formula, space group, system, functional, remark, result
TiMoGeC3, No. 156, at the lattice parameters of TiMoSiC3, MS-B86bl, -, density of states within about 0.4 eV of the Fermi energy 0.160 states/eV per atom
Mo2TiTe6, R-3, -, HSE, "doubtful: a missing or small moment may come from starting with too little spin, or none", density of states within about 0.4 eV of the Fermi energy 0.353 states/eV per atom
HfSi5C4Ge2, P3m1, -, HSE12s, -, density of states within about 0.4 eV of the Fermi energy 0.185 states/eV per atom
Hf3As4, No. 220, -, LAK, -, density of states within about 0.4 eV of the Fermi energy 0.147 states/eV per atom
Co4NiPd3Si4, I-42m, on the lattice of Pt4NiPd3Si4, r²SCAN, -, density of states within about 0.4 eV of the Fermi energy 0.424 states/eV per atom; spin polarization around the Fermi energy -10.40 %; highest spin magnetic moment among all atomic sites 1.585 Bohr magnetons
Ti2AlC, No. 160, -, TASK, -, density of states within about 0.4 eV of the Fermi energy 0.364 states/eV per atom
Pd3PtGe4, No. 6, -, r²SCAN, -, density of states within about 0.4 eV of the Fermi energy 0.266 states/eV per atom; highest Gamma-point phonon wavenumber of the calculated cell 240.0 cm-1; ΔH_mix relative to PtGe (Pnma) and PdGe (Pnma) -9.281 meV/atom
TiAg3, P63/mmc, -, PBEsol+SOC, -, density of states within about 0.4 eV of the Fermi energy 0.992 states/eV per atom; highest spin magnetic moment among all atomic sites 0.760 Bohr magnetons; largest absolute orbital contribution to an atom's magnetic moment 0.008 Bohr magnetons
Mg4ZnCd3Ga4, No. 215, -, HSEsol, -, density of states within about 0.4 eV of the Fermi energy 0.308 states/eV per atom
Be2TeO, No. 115, -, HSE, -, density of states within about 0.4 eV of the Fermi energy 0.066 states/eV per atom
CoPt2Ni, No. 2, -, vdW-DF-cx, -, density of states within about 0.4 eV of the Fermi energy 1.291 states/eV per atom; spin polarization around the Fermi energy -57.95 %; highest spin magnetic moment among all atomic sites 1.855 Bohr magnetons
HfGeSe4, No. 88, +2.4% uniaxial deformation along [100], GGA-PBEsol, -, density of states within about 0.4 eV of the Fermi energy 0.301 states/eV per atom; strain energy per atom 3.347 meV/atom; uniaxial normal stress (compression negative) 1.936 GPa
V2RhPt, No. 123, -, GAM, -, density of states within about 0.4 eV of the Fermi energy 0.994 states/eV per atom
Ba2SrCa7Cd2, No. 107, -, HSE, -, density of states within about 0.4 eV of the Fermi energy 0.856 states/eV per atom
LaPtAs, No. 63, -, r²SCAN, -, density of states within about 0.4 eV of the Fermi energy 0.322 states/eV per atom
Y2Co4SiGeAs2, No. 38, -, r²SCAN, -, density of states within about 0.4 eV of the Fermi energy 0.490 states/eV per atom; spin polarization around the Fermi energy 2.18 %; highest Gamma-point phonon wavenumber of the calculated cell 388.2 cm-1; highest spin magnetic moment among all atomic sites 0.839 Bohr magnetons; ΔH_mix relative to YCo2SiAs (I4mm) and YCo2GeAs (I4mm) -0.570 meV/atom
Zr2Al, No. 38, -, r²SCAN+D3(BJ), -, density of states within about 0.4 eV of the Fermi energy 0.734 states/eV per atom
HfAg, No. 129, -, GGA-PBEsol, -, density of states within about 0.4 eV of the Fermi energy 0.504 states/eV per atom; highest Gamma-point phonon wavenumber of the calculated cell 165.8 cm-1
CoNi7, No. 65, -, r²SCAN, -, density of states within about 0.4 eV of the Fermi energy 1.171 states/eV per atom
VW, Pm-3m, -, WC, -, density of states within about 0.4 eV of the Fermi energy 0.872 states/eV per atom
VRh, No. 63, -, rev-vdW-DF2, -, density of states within about 0.4 eV of the Fermi energy 0.977 states/eV per atom
V6C3N2, No. 12, at the lattice parameters of Ti6C3N2, r²SCAN, -, density of states within about 0.4 eV of the Fermi energy 0.693 states/eV per atom
Sc2HfZrTi4Sb4, No. 38, -, r²SCAN, -, density of states within about 0.4 eV of the Fermi energy 0.791 states/eV per atom; highest Gamma-point phonon wavenumber of the calculated cell 291.1 cm-1; ΔH_mix relative to ScHfTi2Sb2 (I4mm) and ScZrTi2Sb2 (I4mm) 0.134 meV/atom
silver(II) triflate (AgC2S2O6F6), No. 2, -, rVV10, -, density of states within about 0.4 eV of the Fermi energy 0.157 states/eV per atom
Nb2VMn3, No. 123, -, r²SCAN, -, density of states within about 0.4 eV of the Fermi energy 0.391 states/eV per atom
Ti6Nb3NiPd2, No. 65, +1.12% [100]/[001] shear strain, BLYP, -, density of states within about 0.4 eV of the Fermi energy 1.061 states/eV per atom
TaNbCr4C4N2, No. 44, -, LDA (VWN), -, density of states within about 0.4 eV of the Fermi energy 0.381 states/eV per atom
Y2CO, No. 166, -, AM05, "doubtful: the average over energy may be far from the value at the Fermi level itself, and can even change the other way", density of states within about 0.4 eV of the Fermi energy 0.248 states/eV per atom
BaMg2InGa, No. 42, -, HISS, -, density of states within about 0.4 eV of the Fermi energy 0.452 states/eV per atom
NbW, Imma, -, r²SCAN, -, density of states within about 0.4 eV of the Fermi energy 0.705 states/eV per atom
Ru2PdPtO8, No. 71, -, MS0, -, density of states within about 0.4 eV of the Fermi energy 0.527 states/eV per atom
Fe2Sb2O7, No. 12, -, PBEsol+SOC, not the ground state, density of states within about 0.4 eV of the Fermi energy 0.493 states/eV per atom; highest spin magnetic moment among all atomic sites 3.704 Bohr magnetons; largest absolute orbital contribution to an atom's magnetic moment 0.061 Bohr magnetons